DFT results

Compound & Case & Method & Remark & Relative decrease in lattice thermal conductivity κ$_{L}$ at room temperature [%] & Additional thermal resistivity at room temperature [m K/kW] \\
\hline
4H-silicon carbide & tungsten substituting for silicon (WSi), 4H polytype, quasicubic silicon site, +2 charge state, defect density 1 × 10²⁰ cm⁻³, without phonon-electron scattering, orientational average & HSE06 (partly with r²SCAN force constants) + T-matrix and Boltzmann transport & the same calculation in r2SCAN missed its lab check on dopants that give free carriers; the defect's scattering is probably a little low; from a small supercell, whose images affect the defect strongly & 72 & 5.5 \\